Calculated properties

Au$_2$Mo$_3$ (I4/mmm), fixed Nb$_3$Au$_2$ cell by r2SCAN => ⟨d$_{NN}$⟩ 2.743 Å, mean distance between the molybdenum site and the 14 closest atoms 2.995 Å
CrRbS$_2$O$_8$ (P$\bar{3}$), +3.6% shear, axes [0001] and [1$\bar{1}$00] by HSE06 => ⟨d$_{NN}$⟩ 1.626 Å, smallest first-neighbour distance of sulfur 1.439 Å, maximum distance from S to its first-shell neighbors 1.473 Å
CdZn3SnO6 (R3m), +6.75% shear strain between [1-100] and [0001] by r2SCAN => ⟨d$_{NN}$⟩ 2.017 Å, smallest first-neighbour distance of tin 2.030 Å, maximum distance from Sn to its first-shell neighbors 2.271 Å
PdMn$_2$Cr (Fm$\bar{3}$m), fixed CrMn$_2$Ni cell by r2SCAN (remark: doubtful) => ⟨d$_{NN}$⟩ 2.550 Å, mean distance between the palladium site and the 8 closest atoms 2.550 Å
HfTa2Co3Zn6 (Cmm2), on the lattice of HfTa2Rh3Zn6 by r2SCAN => ⟨d$_{NN}$⟩ 2.583 Å, mean distance between the cobalt site and the 13 closest atoms 2.766 Å
Au2ClF3 (C2), +5.4% shear strain between [001] and [010] by r²SCAN+D3(BJ) => ⟨d$_{NN}$⟩ 2.096 Å, smallest first-neighbour distance of fluorine 1.999 Å, maximum distance from F to its first-shell neighbors 2.232 Å
CdCaC$_2$O$_6$ (R$\bar{3}$), fixed CaMgC$_2$O$_6$ cell by r2SCAN => ⟨d$_{NN}$⟩ 1.466 Å, mean distance between the cadmium site and the 6 closest atoms 2.216 Å
NbCo (Pm$\bar{3}$m), fixed CoV cell by r2SCAN => ⟨d$_{NN}$⟩ 2.502 Å, mean distance between the niobium site and the 8 closest atoms 2.502 Å
HfS$_3$ (hafnium trisulphide) (P2$_1$/m), +1% strain along [010], no Poisson relaxation by HSE06+D3 => ⟨d$_{NN}$⟩ 2.315 Å, smallest first-neighbour distance of hafnium 2.576 Å, maximum distance from Hf to its first-shell neighbors 2.697 Å
V$_5$MgO$_{12}$ (C2), +2% strain along [100], no Poisson relaxation by HSE06 => ⟨d$_{NN}$⟩ 1.718 Å, smallest first-neighbour distance of magnesium 2.075 Å, maximum distance from Mg to its first-shell neighbors 2.165 Å
Bi$_2$HgHf$_6$ (P$\bar{6}$2m), fixed Hf$_6$ZnBi$_2$ cell by r2SCAN => ⟨d$_{NN}$⟩ 2.873 Å, mean distance between the mercury site and the 6 closest atoms 2.730 Å
CuCrO$_4$ (cupric chromate) (Cmcm), uniaxially strained by +1.6% along [100] by r2SCAN => ⟨d$_{NN}$⟩ 1.709 Å, smallest first-neighbour distance of oxygen 1.643 Å, maximum distance from O to its first-shell neighbors 1.699 Å, mean ε$_{trans}$ -0.617 %